{"formula": "YMn₂O₆", "sg": "P-31m", "xc": "r²SCAN+U", "formation enthalpy [eV atom⁻¹]": -2.3}
{"formula": "La₅Te₄S", "sg": "I4/mmm", "xc": "r²SCAN+rVV10", "formation enthalpy [eV atom⁻¹]": -1.9}
{"formula": "RbYO₂", "sg": "R-3m", "xc": "HSE", "theoretical minimum direct band gap [eV]": 5.34, "theoretical band-gap energy (incl. SOC) [eV]": 5.14}
{"formula": "Sr₃Au₆Ge₂Si", "sg": "P-3m1", "xc": "r²SCAN", "average partial charge on strontium by Bader partitioning [e]": 1.48, "average partial charge on gold by Bader partitioning [e]": -0.86, "average partial charge on germanium by Bader partitioning [e]": -0.15, "average partial charge on silicon by Bader partitioning [e]": 1.03}
{"formula": "Rb₂MnF₆", "sg": "P6₃mc", "xc": "r²SCAN+U", "electron effective mass m* [m_e]": 14.00}
{"formula": "NaGdCr₂O₈", "sg": "I-4m2", "xc": "r²SCAN shifted to the HSE06 gap", "zero-frequency electronic refractive index": 2.10, "high-frequency dielectric constant": 4.41, "refractive index at 589 nm": 2.19, "birefringence Δn at long wavelengths": 0.120, "double refraction for 589 nm light": 0.129, "reciprocal dispersive power": 16}
{"formula": "Na₃Ca₃AlSb₄", "sg": "P6₃mc", "xc": "r²SCAN+rVV10", "K/G": 1.86, "longitudinal speed of sound [km/s]": 4.01, "transverse wave speed cT [km/s]": 2.25, "average sound speed v_avg [km/s]": 2.50, "Debye temperature [K]": 240, "lower limit of lattice thermal conductivity [W/(m·K)]": 0.49}
{"formula": "Mn₂O₃", "sg": "R-3", "xc": "r²SCAN+U", "3d orbital population per Mn atom (occupied states)": 4.9, "VBM-referenced center of mass of the occupied Mn 3d partial DOS [eV]": -4.26, "2p orbital population per O atom (occupied states)": 5.1, "VBM-referenced center of mass of the occupied O 2p partial DOS [eV]": -4.12}